Calculated properties

Formula  Space group  System  Method  Energy of formation [eV per atom]
copper gallium oxide CuGa3O5  P2_1  -  r2SCAN  -1.8
CoSnSi2  P2/c  -  r2SCAN  -0.2
YPSe3  P2_1/c  -  r2SCAN+rVV10  -1.1
K3Mn5Al2TiO16  P1  -  r2SCAN+rVV10  -2.5
BaCa2MnPHF4  P4/nmm  -  r2SCAN  -2.9
copper aluminum sulfide CuAlS2  Pna2_1  -  HSE06  -1.0
inverse spinel NiGa2O4  Imma  -  r2SCAN+U  -1.9
aluminum molybdenum nitride AlMo4N8  P-1  spin-paired calculation  r2SCAN  -0.5
indium molybdenum oxide InMoO3  Pnma  -  r2SCAN+U  -1.9
double perovskite LiBa2ReO6  -  -  r2SCAN  -2.6
SrZr2VN5  Cmc21  -  r2SCAN  -1.4
La4Sn2O  I4/mmm  -  r2SCAN  -1.5
titanium niobium nitride Ti4Nb2N7  P-4m2  -  r2SCAN  -1.6
zinc vanadium sulfide ZnVS3  C222_1  -  r2SCAN+rVV10  -0.7
copper zinc vanadium oxide CuZnV2O6  C2/m  -  r2SCAN+U  -1.8
cadmium nickel oxide CdNiO2  R-3m  -  r2SCAN+U  -1.2
LaHfSbO6  P21/m  -  r2SCAN+rVV10  -3.0
W-Sn compound W3Sn2  P-3m1  spin-paired calculation  r2SCAN  0.0
ZnScO  R-3m  -  r2SCAN  -2.1
HfSi2O6  C2/c  -  r2SCAN  -3.3
SiS3  Pmma  -  r2SCAN+rVV10  -0.4
calcium palladium carbide CaPd5C3  P1  -  r2SCAN  -0.2
Sc2Zr2O7  Amm2  -  r2SCAN  -3.7
Ti3Mn3GeSi2  Pnma  -  r2SCAN  -0.6
nickel titanium niobium nitride NiTi2NbN5  C2/m  -  HSE06  -1.1
manganese rhodium sulfide Mn7Rh8S  Pm-3m  -  r2SCAN+rVV10  -0.4
Sc(AsF6)F2  C2/m  -  r2SCAN+rVV10  -3.1
monoclinic YNiO3  -  -  r2SCANh  -2.6
copper gallium silicide CuGa2Si2  P-3m1  -  r2SCAN  0.0
Nb2SeO6  P21  -  r2SCAN+rVV10  -2.3
Tl2Ba2GeSe5  P-1  -  r2SCAN  -1.2
tantalum selenide TaSe  R-3m  -  r2SCAN+rVV10  -0.7